Simulation summary

formula & system & theory & remark & surface-normal component of the infrared intensity per cell [km/mol] \\
\hline
a-SiO$_{2}$ (4.1 OH/nm²) & band of the bend of OH bonded to Si (the highest in wavenumber of 3 such; one mode per cell) at the reacting site before the step O-H* + SiMe3(NC4H8) → O-SiMe2(NC4H8)* + CH4, computational cell 1.5 nm² in area & DFT-PBEsol & not checked against measurements; one small patch, and a learned potential made the glass & 21 \\